SiO2(101) (α-cristobalite, 4.9 single silanols/nm²), band of the rock of CH3 bonded to N (the highest in wavenumber of 3 such; 3 modes per cell) at the reacting site after the step Zr-O-H* + Hf(NMe2)4 → Zr-O-Hf(NMe2)3* + HNMe2 (earlier: ZrCl4 binds at O-H and loses Cl as HCl, then H2O replaces the grafted group's Cl with OH, releasing HCl (three times)), 1.6 nm² surface cell / r2SCAN+rVV10 (remark: such values missed their lab check in r2SCAN+rVV10; the product may have lower forms) / minimum harmonic wavenumber among the band's modes 1253 cm⁻¹ / harmonic vibrational frequency of the band's highest mode 1282 cm⁻¹
carbon (Fd-3m), boron substitutional complexed with a boron substitutional, S = 1/2 center, net charge -1, point symmetry ~D3d / DD-PBE0 on HSE06 geometries / total boron spin population 0.60 electrons / total carbon spin population 0.40 electrons
4H-carborundum, ruthenium at an interstitial site, 4H polytype, charge +1, spin 1/2, about Cs symmetry, nucleus: Si with 4 C at 1.86 to 1.93 Å and 1 Ru at 2.63 Å, 2.63 Å from the atom with the most spin / hybrid DFT (HSE06) / spin density integrated over the atom's Voronoi cell 0.008 electrons / Ns↑ − Ns↓ in the atom's PAW sphere 0.004 electrons / site-projected net spin of p character (PAW sphere) 0.003 electrons
In-Ga-Zn oxide (amorphous, 3:2:1 metal atomic ratio), O atom (bonded to 2 In, 1 Ga and 1 Zn; 3.89 Å from the defect) at an O vacancy (charge +2; the missing O was bonded to 2 In, 1 Ga and 1 Zn; nearest metals Ga at 2.0 Å, In at 2.1 Å, Zn at 2.2 Å, In at 2.2 Å and In at 3.4 Å) / LAK on r2SCAN geometries (remark: such values missed their lab check; a learned potential made the glass) / ¹⁷O quadrupole coupling constant (C_Q) -3.07 MHz
Si(110) slab with H atoms on the remaining surface sites, band of the Si-H stretch of SiH bonded to Ge and two Si (one mode per cell) at the reacting site after the step SiHCl3(g) → SiHCl2* + Cl* (at two bonded surface atoms (bare Ge and bare Ge)), 1.3 nm² surface cell / DFT (PBEsol) (remark: the product may have lower forms) / average length of the bonds undergoing the stretching vibration 1.504 angstrom
Re-doped 2H-MoS2 (P63/mmc) with 4.17% of Mo sites substituted (7.7×10²⁰ cm⁻³), bulk layered material, ordered neutral dopants, lattice constants fixed at pristine r2SCAN+rVV10 values, SOC neglected / HSE06 on r2SCAN+rVV10 geometries (remark: this method missed its lab check) / m*_opt (undoped host, rigid bands, same electron concentration) 0.658 m_0 / unscreened plasma energy of the undoped host in the rigid-band approximation at the same electron concentration 1.27 eV
near-interface interstitial O atom in the Al2O3-on-GaN(0001) stack, 5.1 Å into amorphous Al2O3 from interface 2 (N face, (000-1), of GaN against Al2O3), bonded to 2 Al + 1 O at charge 0 and to 3 Al at charge -2 / TASK (remark: one site in one model; the defect moves or rebonds away from this site; its depth differs with its charge; the same calculation in HSE06 missed its lab check) / defect effective U parameter centered on charge state -1 -0.52 eV
tungstenite (tungsten(IV) sulfide) (P63/mmc), niobium-for-tungsten substitution complexed with hydrogen at an interstitial site, 2H polytype, at the measured lattice, charge 0, atom: Nb with 1 H at 1.90 Å and 6 S at 2.43 to 2.47 Å, part of the defect / PBEsol ΔSCF on r2SCAN geometries (remark: such values missed their lab check, which had only other elements) / Nb 3d core-level binding energy shift relative to substitutional Nb on the W site in charge state -1 0.77 eV
gas-phase ion-pair formation e⁻ + Si(NH2)(NMe2)2 → Si(NH2)(NMe2)⁺ + NMe2⁻ + e⁻ / CCSD(T)//ωB97X-D3(BJ) (remark: not checked against measurements) / thermochemical threshold Eth(0 K) 9.29 eV
(001) SnF4 surface, reaction Sn* + 4 F* + H2O(g) → Sn vacancy + SnF3(OH)(g) + HF(g) at a top Sn atom (originally bonded to 6 F), 1.65 nm² supercell / RPBE//r2SCAN+rVV10 (remark: r2SCAN+rVV10 missed its lab check on which materials etch) / overall reaction energy, normalized per atom removed 1.69 eV
elementary step HCOOH* → HCO* + OH* over Rh(211) in the presence of 9.4 preadsorbed CO species per nm², supercell area of 1.07 nm² / optB88-vdW//rev-vdW-DF2 (remark: the same calculation in rev-vdW-DF2 missed its lab check on clean surfaces' barriers) / activation barrier relative to the adsorbed reactant 1.96 eV / reverse activation energy relative to the separately adsorbed products 1.39 eV / Ea,app (from the gas-phase reactant) 1.18 eV / TS energy shift, covered minus clean surface, gas-referenced 1.57 eV
pristine W(110), band of the skeletal bend at C bonded to Mo and O (mixed with the skeletal bend at Mo bonded to five C and four W; 4 modes per cell) at the reacting site after the step Mo(CO)6 → Mo(CO)5* + CO*, 1.1 nm² surface cell / rev-vdW-DF2 (remark: not checked against measurements; the product may have lower forms) / IIR per cell (E ⊥ surface) 19 km/mol